First-principles data

1. niobium nitride Nb3N2 in R-3m, under biaxial strain of +2% in the (0001) plane: PET-MAD-S 1.6 (machine-learned potential) E(ε) − E(0) 6.879 meV atom⁻¹, average in-plane stress (tensile positive) 4.551 GPa
2. ordered Sn0.75Si0.25 in P3m1, under biaxial strain of -2% in the (0001) plane: SevenNet-0 (machine-learned potential) E(ε) − E(0) 4.875 meV atom⁻¹, average in-plane stress (tensile positive) -1.219 GPa
3. TiNbN2 in P4/mmm, +1% uniaxial strain along [100]: rVV10 (remark: doubtful) E(ε) − E(0) 0.785 meV atom⁻¹
4. InGaN2 in P-4m2, +1.5% uniaxial strain along [001]: PBEsol E(ε) − E(0) 1.109 meV atom⁻¹, stress along the uniaxial loading direction (positive for tension) 1.901 GPa
5. alpha-silicon nitride, under biaxial strain of +2.4% in the (10-10) plane: PBE E(ε) − E(0) 16.66 meV atom⁻¹, average in-plane stress (tensile positive) 10.28 GPa
6. α-zirconium in P63/mmc, -1% [11-20] uniaxial strain: EAM (force field) E(ε) − E(0) 0.666 meV atom⁻¹, stress along the uniaxial loading direction (positive for tension) -0.897 GPa
7. zirconium platinum sulfide ZrPtS4, two-dimensional (2D) nanosheet, ε_yy = +2%, other strain components zero, y in-plane and ⊥ shortest lattice vector: SevenNet-0 (machine-learned potential) E(ε) − E(0) 1.598 meV atom⁻¹, uniaxial stress (tension positive) 0.692 N/m
8. lanthanum bismuth aluminum oxide LaBiAl2O6 in I-42m, under biaxial strain of +3.6% in the (001) plane, other dimensions fixed: MACE-MPA-0 (machine-learned potential) E(ε) − E(0) 32.34 meV atom⁻¹, average in-plane stress (tensile positive) 11.68 GPa
9. Mo1 S1 Te1 in P-3m1, under biaxial strain of +3% in the (0001) plane, other dimensions fixed: PBE+D3(BJ) E(ε) − E(0) 22.64 meV atom⁻¹, average in-plane stress (tensile positive) 5.647 GPa
10. Co3NiSi8 in Pmmm, +3% biaxial strain in the (001) plane, other dimensions held: PET-OMAD-S (machine-learned potential) E(ε) − E(0) 26.56 meV atom⁻¹, average in-plane stress (tensile positive) 10.02 GPa
11. As2 B1 In2 Sb1 in Imm2, under biaxial strain of -2.25% in the (001) plane: PBEsol E(ε) − E(0) 8.501 meV atom⁻¹, average in-plane stress (tensile positive) -2.523 GPa
12. ordered Hg0.125Zn0.875Se0.5S0.5 in Pm, under biaxial strain of +1% in the (001) plane: Stillinger-Weber (force field) E(ε) − E(0) 1.927 meV atom⁻¹, average in-plane stress (tensile positive) 1.387 GPa
13. ordered Sn0.25Ge0.625Si0.125 in P3m1, +2.25% [0001] uniaxial strain, lateral dimensions fixed: PET-OMat-S (machine-learned potential) E(ε) − E(0) 4.631 meV atom⁻¹, stress along the uniaxial loading direction (positive for tension) 2.436 GPa
14. ordered In0.6Ga0.4As in R3m, under biaxial strain of +1.6% in the (11-20) plane, other dimensions fixed: PET-OMat-S (machine-learned potential) E(ε) − E(0) 5.285 meV atom⁻¹, average in-plane stress (tensile positive) 1.875 GPa
15. cubic strontium titanate in Pm-3m, under biaxial strain of +1% in the (001) plane: rigid-ion Morse (force field) E(ε) − E(0) 1.871 meV atom⁻¹, average in-plane stress (tensile positive) 2.443 GPa
16. scandium gallium oxide Sc3GaO6 in R3, under biaxial strain of +3% in the (11-20) plane, other dimensions fixed: PET-MAD-S 1.6 (machine-learned potential) E(ε) − E(0) 24.76 meV atom⁻¹, average in-plane stress (tensile positive) 11.07 GPa
17. monoclinic zirconia, +2% [001] uniaxial strain: MACE-MPA-0 (machine-learned potential) E(ε) − E(0) 3.354 meV atom⁻¹, stress along the uniaxial loading direction (positive for tension) 4.451 GPa
18. As1 B2 N1 in P-4m2, under biaxial strain of +0.5% in the (110) plane: rSCAN E(ε) − E(0) 0.648 meV atom⁻¹, average in-plane stress (tensile positive) 2.389 GPa
19. zinc-blende Si0.5Ge0.5 in F-43m, under biaxial strain of -0.75% in the (001) plane: GFN1-xTB (tight binding) E(ε) − E(0) 0.968 meV atom⁻¹, average in-plane stress (tensile positive) -0.896 GPa
20. ordered Sn0.5Si0.5SSe, two-dimensional (2D) nanosheet, -1.2% equibiaxial in-plane strain: PET-OMat-S+D3(BJ) (machine-learned potential) E(ε) − E(0) 3.402 meV atom⁻¹, average in-plane stress (tensile positive) -1.268 N/m
21. Ge2 Si1 in P3m1, +1.5% [11-20] uniaxial strain: PET-MAD-S 1.6 (machine-learned potential) E(ε) − E(0) 1.528 meV atom⁻¹, stress along the uniaxial loading direction (positive for tension) 1.564 GPa
22. ordered CdW0.5Mo0.5O4 in P2, -1.2% [001] uniaxial strain: PBEsol E(ε) − E(0) 0.975 meV atom⁻¹, stress along the uniaxial loading direction (positive for tension) -1.743 GPa
23. ordered Hf0.25Zr0.75O2 in I-42m, +1.5% [001] uniaxial strain, lateral dimensions fixed: PBE E(ε) − E(0) 1.691 meV atom⁻¹, stress along the uniaxial loading direction (positive for tension) 3.536 GPa
24. rock-salt SnTe in Fm-3m, -2% biaxial strain in the (110) plane: revPBE E(ε) − E(0) 6.604 meV atom⁻¹, average in-plane stress (tensile positive) -1.609 GPa
25. ordered In0.75Ga0.25Te0.25Se0.75 in P3m1, +2% [11-20] uniaxial strain, lateral dimensions fixed: MACE-MPA-0+D3(BJ) (machine-learned potential) E(ε) − E(0) 2.390 meV atom⁻¹, stress along the uniaxial loading direction (positive for tension) 1.249 GPa
26. In2AlAsSb2 in P3m1, +1% biaxial strain in the (0001) plane: PET-OMat-S (machine-learned potential) E(ε) − E(0) 1.811 meV atom⁻¹, average in-plane stress (tensile positive) 0.896 GPa
27. hafnium diselenide (HfSe2) in P21/c, under biaxial strain of +1% in the (100) plane: PET-OMAD-S (machine-learned potential) E(ε) − E(0) 1.889 meV atom⁻¹, average in-plane stress (tensile positive) 1.320 GPa
28. ordered WS0.5Se1.5 in P3m1, +1% [1-100] uniaxial strain, lateral dimensions fixed: SevenNet-l3i5+D3(BJ) (machine-learned potential) E(ε) − E(0) 0.925 meV atom⁻¹, stress along the uniaxial loading direction (positive for tension) 1.558 GPa
29. CdFeTe2 in P-4m2, +1% biaxial strain in the (001) plane: MACE-MPA-0 (machine-learned potential) E(ε) − E(0) 0.863 meV atom⁻¹, average in-plane stress (tensile positive) 0.432 GPa
30. γ-P3N5 in Imm2, +2.4% biaxial strain in the (001) plane: PET-OMat-S (machine-learned potential) E(ε) − E(0) 18.16 meV atom⁻¹, average in-plane stress (tensile positive) 11.92 GPa
31. Zr3Ge3N8 in R3, +1% biaxial strain in the (0001) plane: PBEsol E(ε) − E(0) 1.662 meV atom⁻¹, average in-plane stress (tensile positive) 2.234 GPa
32. ordered Ge0.75Si0.25 in C2/m, under biaxial strain of -2% in the (001) plane: GFN1-xTB (tight binding) E(ε) − E(0) 7.723 meV atom⁻¹, average in-plane stress (tensile positive) -2.674 GPa